Computed values

When a sheet of Sb2S3 (R-3m) (2 layers) is calculated with PBE+D3(BJ), the hole effective mass mh* harmonically averaged over directions is 0.818 mₑ.

We ran r2SCAN+D3(BJ) on ordered GaTe0.5Se0.5 (#164) and found that its hole effective mass mh* harmonically averaged over directions is 0.260 mₑ.

When BrCl3K2Pd (#38) is calculated with DFT-LDA (remark: doubtful), the hole effective mass mh* harmonically averaged over directions is 3.236 mₑ.

We ran rVV10 on PdPt3SiSn3Ti4 (#160) and found that its hole effective mass mh* harmonically averaged over directions is 0.785 mₑ.

We ran WC on ilmenite-type MgO3Sn (#148) and found that its hole effective mass mh* harmonically averaged over directions is 1.853 mₑ.

When a sheet of BiSb3Se2Te4 is calculated with GLLB-SC (remark: doubtful), the hole effective mass mh* harmonically averaged over directions is 0.769 mₑ.

When a 2D sheet of gamma-GaSe (3 ML) is calculated with DFT-LDA, the hole effective mass mh* harmonically averaged over directions is 2.522 mₑ.

When ordered Sn0.5Si0.5O2 (#20) is calculated with DFT (PBEsol) (remark: doubtful), the hole effective mass mh* harmonically averaged over directions is 4.035 mₑ.